## amorphous SiO2 with 4.1 OH per nm², band of the bend of OH bonded to Si (the higher in wavenumber of 2 such; one mode per cell) at the reacting site after the step O-H* + SiMe3(OEt) → O-SiMe2(OEt)* + CH4, 1.5 nm² cell
GGA-PBEsol results
remark: not checked against measurements; one small patch, and a learned potential made the glass; the product may have lower forms; rough, from few k-points
integrated IR absorption intensity per cell, summed over both in-plane polarisations: 140 km/mol

## bare Ru(0001), band of the skeletal bend at CH bonded to two C and Ru (mixed with the skeletal bend at Ru bonded to five C and three Ru; bend of CH bonded to two C and Ru; the highest in wavenumber of 3 such; 2 modes per cell) at the reacting site after the step RuCp2 → Ru(C5H5)* + C5H5*, 1.0 nm² cell
GGA-PBEsol results
remark: not checked against measurements; the product may have lower forms
infrared intensity per cell for polarization perpendicular to the surface: 0.2 km/mol